We ran optB88-vdW//rev-vdW-DF2 on Ru(Me-amd)2(CO)2 adsorbed on Ru(10-15) precovered with 5.9 NH per nm² (1.69 nm² cell, Me-amd: N,N'-dimethylacetamidinate) (remark: the same calculation in rev-vdW-DF2 missed its lab check on clean surfaces; the layer rearranges into a higher form than its reference, and a lower one may exist; an adsorbed state may be short-lived; the search may have missed a lower arrangement of the layer) and found that its weakening of adsorption relative to the clean surface (positive if weaker) is 2.70 eV.
When OH on acac-precovered Rh(211) (1.7 acac/nm²) (1.78 nm² cell, acac: acetylacetonate) is calculated with r2SCAN+rVV10//rev-vdW-DF2 (remark: the same calculation in rev-vdW-DF2 missed its lab check on clean surfaces; the slab's lower magnetic state isn't used; the clean surface's cell may differ in width), the weakening of adsorption relative to the clean surface (positive if weaker) is 0.02 eV.
We ran RPBE//rev-vdW-DF2 on CHOH on the (110) surface of molybdenum precovered with 2.9 (CH₃)₃CN species per nm² (1.75 nm² cell) (remark: the same calculation in rev-vdW-DF2 missed its lab check on clean surfaces; an adsorbed state may be short-lived; the clean surface's cell may differ in width) and found that its weakening of adsorption relative to the clean surface (positive if weaker) is 0.45 eV.